First-principles data

HSE12s run on Co5Fe4 (I4/mmm, no. 139) finished: mean atomic volume = 12.2 A^3/atom
GGA-PBEsol run on InKI3 (R-3, no. 148) finished: mean atomic volume = 42.7 A^3/atom